Calculated properties

Compound & Symmetry & Method & Remark & Result \\
\hline
cubic CoIrScSi & F$\bar{4}$3m, no. 216 & PET-OMat-S (machine-learned potential) & - & ΔH$_{f}$ -0.68 eV per atom \\
trigonal InScS$_{2}$ & P$\bar{3}$m1, no. 164 & PET-MAD-S 1.6 (machine-learned potential) & without LO-TO splitting & highest Γ-point phonon frequency 311 cm^-1 \\